Calculated properties

GeSiC₂ (P-6m2) was studied in rev-vdW-DF2 (remark: without LO-TO splitting), where its highest-frequency Γ mode without LO–TO splitting equals 910 cm⁻¹.
defect chalcopyrite zinc gallium selenide (I-4) was studied in HSE06 hybrid DFT, where its calculated lowest direct band-gap energy E_dir equals 2.533 eV. In experiments on it, the band gap is 2.2 eV (defect chalcopyrite, 298 K, approximate).